Crystal; Space group; Case; Method; Remark; Q at fixed vacancy concentration [eV]
NbSi₂; P6₂22; Rh diffusion via vacancies, substitutional on the Si site, paired with V_Si; optB86b-vdW on r²SCAN geometries; the same calculation in r2SCAN missed its lab check; 0.45
IrO2; P42/mnm; Mg migration by the vacancy mechanism, on Ir's site, paired with a vacancy of Ir; RPBE on r²SCAN geometries; "the same calculation in r2SCAN missed its lab check; a structure wasn't relaxed in its final electronic state"; 4.39
HfN; Fm-3m; Ga migration by the vacancy mechanism, on Hf's site, paired with a vacancy of Hf; PBEsol on r²SCAN geometries; the same calculation in r2SCAN missed its lab check; 3.49
TaN; P6̄m2; Be diffusion via vacancies, substitutional on the N site, paired with V_N; PBEsol on r²SCAN geometries; "the same calculation in r2SCAN missed its lab check; may not be converged with the cell's size"; 2.77
V₂N; P3̄1m; In diffusion via vacancies, on the V sublattice, in a pair with one V vacancy; PBEsol on r²SCAN geometries; the same calculation in r2SCAN missed its lab check; 2.34
NbAl₃; I4/mmm; Mo diffusion via vacancies, initial configuration Mo on Al site plus V(Al), ground-state pair has Mo shifted to the Nb site; optB86b-vdW on r²SCAN geometries; "the same calculation in r2SCAN missed its lab check; an upper bound"; 0.61
OsAl; Pm3̄m; Ga diffusion via vacancies, substitutional on the Al site, paired with V_Al; r2SCAN; "this method missed its lab check; an upper bound"; 3.87
VN; P6̄m2; Ga diffusion via vacancies, substitutional on the N site, paired with V_N; r2SCAN; "this method missed its lab check; a structure wasn't relaxed in its final electronic state; an upper bound"; 2.83
WSi₂; I4/mmm; Ga diffusion via vacancies, substitutional on the Si site, paired with V_Si; r2SCAN; "this method missed its lab check; may not be converged with the cell's size"; 0.88
NbN; P6̄m2; Os diffusion via vacancies, substitutional on the Nb site, paired with V_Nb; PBEsol on r²SCAN geometries; the same calculation in r2SCAN missed its lab check; 2.33
RuAl; Pm3̄m; Ca diffusion via vacancies, substitutional on the Al site, paired with V_Al; RPBE on r²SCAN geometries; "the same calculation in r2SCAN missed its lab check; an upper bound; the vacancy wasn't relaxed in its final electronic state"; 2.70
RhSi; Pnma; Cu diffusion via vacancies, Si sublattice, paired with V_Si, lattice parameters b < a < c; r2SCAN; this method missed its lab check; 0.33
ZrB2; P6/mmm; Ag migration by the vacancy mechanism, on Zr's site, paired with a vacancy of Zr; RPBE on r²SCAN geometries; "the same calculation in r2SCAN missed its lab check; may not be converged with the cell's size"; 4.52
Nb₂N; P3̄1m; Li diffusion via vacancies, substitutional on the Nb site, paired with V_Nb; r2SCAN; this method missed its lab check; 2.85
TiSi₂; Fddd; Ir diffusion via vacancies, initial configuration Ir on Si site plus V(Si), ground-state pair has Ir shifted to the Ti site, cell axes ordered a < b < c; PBEsol on r²SCAN geometries; the same calculation in r2SCAN missed its lab check; 0.16
Ru₂Al₃; I4/mmm; Na diffusion via vacancies, substitutional on the Al site, paired with V_Al; optB86b-vdW on r²SCAN geometries; "the same calculation in r2SCAN missed its lab check; an upper bound"; 0.92
ScAl; Pm3̄m; W diffusion via vacancies, initial configuration W on Sc site plus V(Sc), ground-state pair has W shifted to the Al site; optB86b-vdW on r²SCAN geometries; the same calculation in r2SCAN missed its lab check; 1.27
RuTi; Pm-3m; Cr migration by the vacancy mechanism, on Ti's site, paired with a vacancy of Ti; PBEsol on r²SCAN geometries; "the same calculation in r2SCAN missed its lab check; an upper bound"; 2.68
Mo₃Si; Pm3̄n; Cu diffusion via vacancies, substitutional on the Mo site, paired with V_Mo; optB86b-vdW on r²SCAN geometries; "the same calculation in r2SCAN missed its lab check; an upper bound"; 1.58
IrSi; Pnma; Al migration by the vacancy mechanism, on Si's site, paired with a vacancy of Si, axes b < a < c; PBEsol on r²SCAN geometries; the same calculation in r2SCAN missed its lab check; 1.07
NiSi; Pnma; Ca diffusion via vacancies, Si sublattice, paired with V_Si, lattice parameters b < a < c; r2SCAN; "this method missed its lab check; an upper bound"; 0.76
Al₃Sc; Pm3̄m; Sb diffusion via vacancies, substitutional on the Al site, paired with V_Al; PBEsol on r²SCAN geometries; the same calculation in r2SCAN missed its lab check; 0.68